Calculated properties

[LDA] W2C (P-31m), B substituting for C (site 2 of 2), 1 in 9 (remark: doubtful: it includes the strain energy of another functional's geometry): substitution energy = -0.27 eV
[MACE-MPA-0 (machine-learned potential)] ordered In0.5Ga0.5Te, point defect Pb_Ga in a sheet, 1 out of 9: substitution energy = 0.78 eV
[r2SCAN] monoclinic ordered Mg0.75Zn0.25O (P2/m, No. 10), point defect Al_Zn, 1 out of 4: substitution energy = -0.70 eV
[r2SCAN] tetragonal Hg5In2Te8 (I-4m2, No. 119), point defect Tl_Hg (site 1 of 2), 1 out of 10 (remark: doubtful: it includes the strain energy of another functional's geometry): substitution energy = 0.33 eV
[LDA] tetragonal Li2ZnSnSe4 (I-4, No. 82), point defect Cd_Zn, 1 out of 4 (remark: doubtful: it includes the strain energy of another functional's geometry): substitution energy = 0.09 eV
[rVV10] trigonal WMoSe2Te2 (P3m1, No. 156), point defect Sb_Se (next to 3 Mo), 1 out of 8 (remark: doubtful: it includes the strain energy of another functional's geometry): substitution energy = 1.73 eV
[optB88-vdW] rhombohedral InFe3O6 (R3, No. 146), point defect Mg_In, 1 out of 4 (remark: doubtful: it includes the strain energy of another functional's geometry): substitution energy = -2.57 eV
[r2SCAN] pyrite-type OsSe2, point defect Bi_Se, 1 out of 16 (remark: doubtful: it includes the strain energy of another functional's geometry): substitution energy = 2.30 eV